reorganized amorphous Ta2O5 surface with OH termination after HCl adsorption to a coverage of 6.3 nm⁻², 1.27 nm² cell by r²SCAN+rVV10 (remark: a rebuilt layer, which a real surface needn't reach; from a provisional projection; one patch of a glass that a learned potential made; the starting surface has a lower form) -> mean ICOHP for Cl-Ta pairs where the added Cl binds to 1 Ta -4.32 eV, mean ICOBI per Cl–Ta bond, added Cl with 1 Ta neighbours 0.69
reaction Ru(chd)(CO)3* → Ru(cyclo[CH2CHCHCHCHCH])(CO)3* + H* on Ru(10-15) precovered with 5.9 CO per nm², 1.69 nm² cell, chd: 1,3-cyclohexadiene by r²SCAN+rVV10//rev-vdW-DF2 (remark: the same calculation in rev-vdW-DF2 missed its lab check on clean surfaces' barriers; the barrier may be far too high, as the path may not begin at the reactant's lowest pose) -> ETS − EIS, with the adsorbed reactant as initial state 1.57 eV
bare W(110), O atom (bonded to C and Al, and to W of the surface) of intact adsorbed AlMe2(OiPr), coverage 0.88 per nm² by RPBE ΔSCF on r²SCAN+rVV10 geometries (remark: its lab check passed, but had no case like this; at best metastable, as a reacted form is lower) -> O 1s BE (vs. EF, one-point calibration to experiment) 531.67 eV
molybdenum disilicide [I4/mmm], cleavage along a (001) plane doped with W at Mo sites, C11b structure, 2.44 W per nm² or 1 per 4 primitive cells of the plane, neutral cell, cut between atomic planes 1.33 Å apart, with Si outermost on both sides by PBEsol on rescaled r²SCAN geometries (remark: not checked against measurements) -> change in the work of rigid separation from the pure host value, per tungsten atom 0.10 eV, critical stress σc for rigid cleavage, estimated at the r²SCAN peak-stress opening 36.1 GPa, relative change in maximum cleavage stress with respect to the pristine crystal, estimated at the separation where the r²SCAN traction peaks 0.7 %